Formula	Symmetry	System	Theory	Remark	Result	experiment
trigonal HfSn4Se10	P-3m1	-1.5% biaxial strain in the (0001) plane	SevenNet-l3i5+D3(BJ) (machine-learned potential)	-	strain energy Es 4.029 meV per atom; average in-plane normal stress (+ tensile, − compressive) -1.717 GPa	-
trigonal MoMnGaC	P-3m1	-	r2SCAN meta-GGA	-	volume per atom 12.3 Å^3/atom	-
monoclinic lanthanum oxyorthosilicate (La2SiO5)	C2/c	-	AM05	-	average electron effective mass 0.72 m0	-
tetragonal LuPt2Al2	P4/nmm	+2% uniaxial strain along [110], other dimensions held	DFT (PBEsol)	-	electronic density of states near the Fermi level (within about 0.2 eV) 0.477 states/eV per atom; strain energy Es 4.483 meV per atom; uniaxial tensile stress (negative in compression) 3.978 GPa	-
MoNbAs3	C2/m	-1.6% biaxial strain in the (100) plane	r2SCAN meta-GGA	-	volume per atom 18.0 Å^3/atom	-
monoclinic C12H9NOS2	P21/c	-	HISS	-	theoretical smallest direct gap 3.994 eV; hole eff. mass (directional harmonic avg.) 1.975 m0	-
trigonal MgCd2HgS4	P3m1	-	PET-OMat-S (machine-learned potential)	without LO-TO splitting	highest optical phonon frequency at Γ 341 cm-1	-
orthorhombic scandium(III) selenide (Sc2Se3)	Immm	-	HSE06 hybrid DFT	-	volume per atom 34.0 Å^3/atom	-
Ag3Cu3Pt	Cmcm	+1% biaxial strain in the (100) plane	EAM (force field)	-	volume per atom 14.4 Å^3/atom	-
hexagonal SrPdO3	P63/mmc	on the lattice of BaPdO3	DFT (PBEsol)	-	average electron effective mass 1.05 m0	-
trigonal Sn5SSe5Te4	P3m1	+2% biaxial strain in the (0001) plane, other dimensions held	HSE06+D3(BJ)	-	theoretical band gap 0.00 eV	-
tetragonal CHN	I4mm	at 0.5 GPa	DFT-LDA	-	volume per atom 10.2 Å^3/atom	-
Y2NiGe3	P6/mmm	-1.5% biaxial strain in the (11-20) plane	r2SCAN meta-GGA	-	unit-cell parameter a 8.080 Å; cell length c 4.019 Å; density ρ 6.566 g cm⁻³; mean nearest-neighbour distance 2.522 Å; d_min(Y–first shell) 3.030 Å; distance from Y to its farthest first-shell neighbor 3.171 Å	-
tetragonal Ag2NiSiTe4	I-42m	-	DFT (PBEsol)	-	volume per atom 27.2 Å^3/atom	-
monoclinic Hf2NiSi2	C2/m	+2.4% biaxial strain in the (001) plane	DFT (PBEsol)	-	theoretical band gap 0.00 eV	-
W2Co3Ag3	Amm2	+1.5% shear strain between [100] and [001]	r2SCAN meta-GGA	-	mean nearest-neighbour distance 2.461 Å; d_min(Ag–first shell) 2.614 Å; distance from Ag to its farthest first-shell neighbor 2.969 Å	-
wurtzite-stannite copper cadmium germanium sulfide	Pmn21	-1% biaxial strain in the (010) plane	CAM-B3LYP	-	theoretical smallest direct gap 4.629 eV	unstrained Cu2CdGeS4 (wurtz-stannite, Pmn21): band gap 2.0 eV (300 K, average or recommended value)
cubic W2AuSe4	Fd-3m	-	N12	-	theoretical band gap 0.00 eV	-
rock-salt yttrium antimonide	Fm-3m	on the lattice of USb	HSE06 hybrid DFT	-	electronic density of states near the Fermi level (within about 0.2 eV) 0.079 states/eV per atom	-
C18H15ClF3NO	P1	-	rVV10	doubtful: the cell isn't fully relaxed	enthalpy of formation -0.33 eV/atom	-
tetragonal Hf2Ti2IrCu	P4/mmm	-1.2% biaxial strain in the (001) plane	DFT-LDA	-	volume per atom 15.9 Å^3/atom	-
trigonal Zn2SeTe	P3m1	-	Stillinger-Weber (force field)	-	lowest zone-center optical phonon frequency (negative if imaginary) 25.03 cm-1	-
hexagonal LaGaSn	P6/mmm	-	AM05	-	electronic density of states near the Fermi level (within about 0.2 eV) 0.368 states/eV per atom	-
rhombohedral VS2H	R3m	on the lattice of TaS2H	HSE06+D3(BJ)	-	average electron effective mass 1.24 m0	-
monoclinic C6H8Cl2N2Pd	P2/c	-	HSE06 hybrid DFT	-	theoretical smallest direct gap 3.116 eV; hole eff. mass (directional harmonic avg.) 1.106 m0	-
orthorhombic CoTeMoO6	P21212	-	PBEsol+DMFT	not the ground state	largest long-lived d-shell local moment in the paramagnetic state 2.876 μB; largest instantaneous d-shell moment m_inst 2.899 μB	-
monoclinic PdGeS2Se	C2/m	-	rev-vdW-DF2	-	average electron effective mass 0.36 m0	-
Li2HgGeS3Se	Cm	-	OFR2	-	average electron effective mass 0.21 m0	-
tetragonal Mn2CoPt2Ni	P4mm	-	DFT (PBEsol)	not the ground state	enthalpy of formation -0.07 eV/atom	-
tetragonal CoNiAgAl3	I4/mmm	-	r2SCAN meta-GGA	-	electronic density of states near the Fermi level (within about 0.4 eV) 0.478 states/eV per atom	-
Li2TaBiSe6	R-3	-	DFT (PBEsol)	-	theoretical band gap 0.00 eV	-
orthorhombic SbNO2F6	Cmmm	-	DFT-LDA	doubtful	hole eff. mass (directional harmonic avg.) 4.365 m0	-